1. YNi2Si2 [I4/mmm]: BEEF-vdW energy of formation -0.83 eV per atom